DFT results

the aqueous half-reaction [Ru(NH3)6(H2O)]⁴⁺ + e⁻ ⇌ [Ru(NH3)6]³⁺ + H2O by ωB97M-V/SMD//B3LYP-D4 with no outer waters and a literature proton hydration energy (remark: this method missed its lab check; the method's mean absolute error on like measurements is 0.49 V) -> standard electrode potential relative to the standard hydrogen electrode (SHE) 2.77 V